Computed values

formula, symmetry, system, method, remark, result
HfZrO4, P21, "Ta on Zr's site, an ordered alloy", HSE, -, "nearest-neighbour distance d_NN of Ta (neighbour: O), charge +1 1.92 Å; displacement of Ta from the lattice site in charge state +1 0.02 Å; nearest-neighbour distance d_NN of Ta (neighbour: O), charge 0 2.04 Å; displacement of Ta from the lattice site in charge state 0 0.04 Å; nearest-neighbour distance d_NN of Ta (neighbour: O), charge -1 2.12 Å; displacement of Ta from the lattice site in charge state -1 0.06 Å"
bixbyite yttrium(III) oxide, -, Taᵢ, HSE, -, "nearest-neighbour distance d_NN of Ta (neighbour: O), charge -1 2.32 Å"
hexagonal La2O3, P-3m1, Ta on La's site, r²SCAN, -, "nearest-neighbour distance d_NN of Ta (neighbour: O), charge -3 1.97 Å; displacement of Ta from the lattice site in charge state -3 0.46 Å; nearest-neighbour distance d_NN of Ta (neighbour: O), charge -4 1.98 Å; displacement of Ta from the lattice site in charge state -4 0.47 Å"
indium gallium zinc oxide, R3m, Taᵢ, r²SCAN, this charge state isn't settled, "nearest-neighbour distance d_NN of Ta (neighbour: O), charge +3 1.92 Å"
alpha-gallia, R3̄c, Taᵢ, HSE, -, "nearest-neighbour distance d_NN of Ta (neighbour: O), charge +5 1.86 Å; nearest-neighbour distance d_NN of Ta (neighbour: O), charge +3 1.90 Å"
c-indium sesquioxide, -, "Ta_In, 24d Wyckoff site with 6 oxygen neighbors, average site–O distance 2.19 Å", HSE, -, "nearest-neighbour distance d_NN of Ta (neighbour: O), charge +2 1.95 Å; displacement of Ta from the lattice site in charge state +2 0.02 Å"
alpha-beryllia, -, Ta_Be, DD-RSH-CAM, -, "nearest-neighbour distance d_NN of Ta (neighbour: O), charge 0 1.95 Å; displacement of Ta from the lattice site in charge state 0 0.31 Å; nearest-neighbour distance d_NN of Ta (neighbour: O), charge -1 2.00 Å; displacement of Ta from the lattice site in charge state -1 0.56 Å; nearest-neighbour distance d_NN of Ta (neighbour: O), charge -3 1.99 Å; displacement of Ta from the lattice site in charge state -3 0.45 Å"
alpha-stannous oxide, -, Taᵢ, r2SCAN+rVV10, -, "nearest-neighbour distance d_NN of Ta (neighbour: O), charge +2 1.95 Å; nearest-neighbour distance d_NN of Ta (neighbour: O), charge 0 1.98 Å"
rhombohedral YOF, R-3m, Ta on Y's site, r²SCAN, -, "nearest-neighbour distance d_NN of Ta (neighbour: O), charge -3 1.97 Å; displacement of Ta from the lattice site in charge state -3 0.72 Å"
hafnium dioxide, P4₂/nmc, Ta_Hf, HSE, this charge state isn't settled, "nearest-neighbour distance d_NN of Ta (neighbour: O), charge +1 1.94 Å; displacement of Ta from the lattice site in charge state +1 0.00 Å; nearest-neighbour distance d_NN of Ta (neighbour: O), charge 0 2.01 Å; displacement of Ta from the lattice site in charge state 0 0.01 Å; nearest-neighbour distance d_NN of Ta (neighbour: O), charge -1 2.14 Å; displacement of Ta from the lattice site in charge state -1 0.00 Å"